Computed values

Within r²SCAN, HfNO3Ta (space group P2_1, no. 4) is found to have a nearest neighbours (Ta–O) of 1.95 Å, a nearest neighbours (Hf–O) of 2.04 Å and a nearest neighbours (Ta–N) of 2.04 Å. Within r²SCAN, litidionite (CuKNaO10Si4) is found to have a nearest neighbours (Si–O) of 1.58 Å, a nearest neighbours (Cu–O) of 1.95 Å, a nearest neighbours (Na–O) of 2.41 Å and a nearest neighbours (K–O) of 2.66 Å. MgTi2 (space group I4/mmm) was studied in r²SCAN, where its nearest neighbours (Ti–Ti) equals 2.79 Å and its nearest neighbours (Mg–Mg) equals 2.84 Å. AgCaGe2Pd (space group I-4m2, no. 119) was studied in r²SCAN, where its nearest neighbours (Ge–Ge) equals 2.44 Å, its nearest neighbours (Ag–Ge) equals 2.57 Å, its nearest neighbours (Pd–Ge) equals 2.57 Å and its nearest neighbours (Ca–Ge) equals 3.30 Å. BeLi2O4Ti (space group I-4, no. 82) was studied in r²SCAN, where its nearest neighbours (Be–O) equals 1.66 Å, its nearest neighbours (Ti–O) equals 1.82 Å and its nearest neighbours (Li–O) equals 1.96 Å. CrNiO3 (space group P-1, no. 2) was studied in r2SCAN+U, where its nearest neighbours (Cr–O) equals 1.80 Å and its nearest neighbours (Ni–O) equals 2.00 Å. Within r2SCAN+rVV10, MoSe8V3 (space group Pm, no. 6) is found to have a nearest neighbours (V–Se) of 2.48 Å and a nearest neighbours (Mo–Se) of 2.52 Å. Br3O10Pr5Te2 (space group C2/m, no. 12) was studied in r²SCAN, where its nearest neighbours (Te–O) equals 1.84 Å, its nearest neighbours (Pr–O) equals 2.31 Å and its nearest neighbours (Pr–Br) equals 3.18 Å. Al8Co4Hf (space group I4/mmm, no. 139) was studied in r²SCAN, where its nearest neighbours (Co–Al) equals 2.45 Å and its nearest neighbours (Hf–Al) equals 2.81 Å. Within r²SCAN, V5W2Mo4 (space group C2/m) is found to have a nearest neighbours (V–Mo) of 2.61 Å and a nearest neighbours (V–W) of 2.64 Å. BPd2Rh4Zr2 (space group I4/mmm, no. 139) was studied in r²SCAN, where its nearest neighbours (Rh–B) equals 2.06 Å, its nearest neighbours (Pd–B) equals 2.08 Å and its nearest neighbours (Zr–Rh) equals 2.84 Å. Ca2HfSe4 (space group Pbam) was studied in r2SCAN+rVV10, where its nearest neighbours (Hf–Se) equals 2.64 Å and its nearest neighbours (Ca–Se) equals 2.89 Å.